First-principles data

- fluorinated α-Al₂O₃(0001) (15.3 bridging F/nm²), surface Al atom (bonded to 3 F and 3 O; 0.8 Å below the surface's top heavy atom; one of 14 alike): HSE06 ΔSCF on r²SCAN+rVV10 geometries (remark: its lab check passed, but had no case like this; its calibration, in a metal, may not carry over) core-level Al 2p3/2 binding energy (from the vacuum level, calibrated to one measured line) 81.76 eV